| formula | space group | system | functional | remark | result |
|---|---|---|---|---|---|
| Ga4BP4Sb | No. 160 | - | PBEsol | - | electronic DOS in a window of about ±0.2 eV centered on the Fermi energy 0.120 states/eV per atom |
| Ag2TeCl6 | R-3 | +1% biaxial strain in the (11-20) plane | rev-vdW-DF2 | - | atomic volume 25.6 Å^3/atom |
| In7P2As4Sb | R3m | at 6 GPa | PBEsol | - | atomic volume 25.9 Å^3/atom |
| Mg2Cu3ZnO6 | No. 6 | - | r2SCAN | doubtful: a missing or small moment may come from starting with too little spin, or none | electronic DOS in a window of about ±0.4 eV centered on the Fermi energy 0.269 states/eV per atom |
| TiSnSSe3 | Cm | -1% biaxial strain in the (100) plane | r2SCAN+D3(BJ) | - | first-shell Ti bond distance (max.) 2.622 Å; strain along the (100) plane normal 0.961 % |
| HfZrMo4O16 | C2 | +1% biaxial strain in the (001) plane | r2SCANh | - | strong-absorption onset (α = 10 μm⁻¹) 4.470 eV; power reflection coefficient at 589 nm 15.08 %; optical constant n at 589 nm 2.270; k at 589 nm 0.000; optical constant n at 193 nm 2.098; k at 193 nm 1.367 |
| Sc3GeN2 | No. 194 | at 6 GPa | AM05 | - | calculated band gap Eg 0.00 eV |
| AgLi2InF6 | No. 146 | - | PBEsol | - | enthalpy of formation -2.35 eV atom⁻¹ |